Crystal & Space group & System & Method & Remark & Total magnetic moment per atom [μB per atom] & experiment \\
\hline
monoclinic HfVO$_4$ & P2$_1$/m, monoclinic & - & PBE & - & 0.17 & - \\
cubic Ni (nickel) & Fm$\bar{3}$m, cubic & - & PW91 & - & 0.64 & saturation moment per atom 0.61 μB (fcc, 298 K) \\
tetragonal CoH$_{2}$Ni & P4/mmm, No. 123 & - & PBEsol & - & 0.31 & - \\
monoclinic CdMnO$_2$ & Cm, monoclinic & - & PBE & - & 1.22 & - \\
tetrataenite (NiFe) & - & - & PBEsol & - & 1.58 & Fe0.5Ni0.5 (alloy, Fm-3m): saturation moment per atom 1.56 μB (single crystal, 300 K, disordered, volume magnetization) \\
CoFe & - & film, in (110) orientation,, thickness ≈ 10 Å & r2SCAN & - & 2.34 & - \\
HfTi3 & - & (0001) film, about 9 Å thick, with In for the outermost Hf & PBEsol & - & 0.20 & - \\
orthorhombic SrEuSi$_3$Ge & Imm2, orthorhombic & - & PBEsol & - & 1.13 & - \\
Fe3Ni2 & Immm & (001) surface, 6.6 Å film & PBE & - & 1.96 & - \\
CoAg & - & film, in (11$\bar{2}$0) orientation,, thickness ≈ 8 Å & RPBE & - & 0.84 & - \\
RuMnO4 & Cmmm & (010) surface, 6.4 Å film & PBE & doubtful & 0.20 & - \\
dhcp cobalt(0001) surface & P6$_3$/mmc, hexagonal & d$_{slab}$ = 13.9 Å & rSCAN & - & 1.77 & - \\
Bi2AlRuO6 & R-3 & - & PBE & - & 0.10 & - \\
MnSe & Fm-3m & (001) surface, 10.5 Å film & PBE & not the ground state & 2.32 & - \\
L12 CuNi$_3$(111) surface & - & d$_{slab}$ = 10.1 Å & PBEsol & - & 0.38 & - \\
monoclinic NiPS$_3$ (nickel phosphorus trisulfide) & C2/m, monoclinic & two-dimensional structure, thickness of 2 layers & PBE+D3(BJ) & not the ground state & 0.39 & - \\
Ta2MoCo & Fm-3m & - & PBE & - & 0.24 & - \\
hexagonal MnTe (manganese telluride) & P6$_3$/mmc, hexagonal & (11$\bar{2}$0) facet, d$_{slab}$ = 8.3 Å & PBEsol & not the ground state & 1.93 & - \\
tetragonal Ni$_2$Cu & I4/mmm, tetragonal & - & PBE & - & 0.31 & - \\
tetragonal Fe$_2$Ni & I4/mmm, tetragonal & - & PBEsol & - & 1.86 & - \\
orthorhombic MnFeSeTe & Pmm2, orthorhombic & two-dimensional structure, 1 monolayer & PBE+D3(BJ) & - & 0.94 & - \\
orthorhombic HfTiV$_2$O$_8$ & C222, orthorhombic & - & PBEsol & - & 0.16 & - \\
trigonal MnFe$_2$ & P$\bar{3}$m1, trigonal & - & PBEsol & - & 1.72 & - \\
orthorhombic Cu$_2$CoO$_3$(100) surface & Pmmn, orthorhombic & d$_{slab}$ = 3.8 Å & PBE & not the ground state & 0.50 & - \\
NbVO4 & I41md & (110) surface, 7.0 Å film & r2SCAN & - & 0.22 & - \\
monoclinic CoPt & P2/m, monoclinic & - & PBEsol & - & 1.08 & CoPt (CuAu type, P4/mmm): saturation moment per atom 1 μB (0 K, ordered state) \\
rhombohedral FeNiC$_2$O$_6$ & R$\bar{3}$, rhombohedral & - & PBEsol & - & 0.60 & - \\
W2Re2S4Te3Se & Pm & - & PBE+D3(BJ) & - & 0.02 & - \\
CdCl2-type nickel(II) chloride & - & - & rev-vdW-DF2 & - & 0.67 & - \\
corundum-type vanadium(III) oxide(0001) surface & - & d$_{slab}$ = 9.6 Å & WC & - & 0.62 & - \\
bcc Fe & Im-3m & (001) surface, 8.5 Å film & WC & - & 2.60 & - \\
monoclinic FeCo$_4$Pd & Cm, monoclinic & - & PBEsol & - & 1.58 & - \\